Simulation summary

[r2SCAN meta-GGA] UPS in P4/nmm, neutral S-on-P antisite, 24-atom cell, from the pure elements (remark: doubtful: it includes the strain energy of another functional's geometry): energy of formation = -0.8 eV
[HSE06 hybrid DFT] CaGe₂PdRh in No. 119, neutral Caᵢ, 25-atom cell, chemical potentials of the pure elements (remark: doubtful: it includes the strain energy of another functional's geometry): energy of formation = 3.9 eV
[DFT (PBEsol)] MnNbRu₂ in No. 123, Ti_{Mn}, 1/8 substitution: cell length a = 4.263 angstrom, lattice constant c = 3.156 angstrom, mean dopant-site bond length (CN = 8) = 2.637 angstrom, relative change in volume per atom = 0.683 %
[PBEsol+SOC] bcc gold: calculated energy gap = 0.0 eV; vs measured: Au (phase not stated): band gap = 0 eV (a metal, no gap)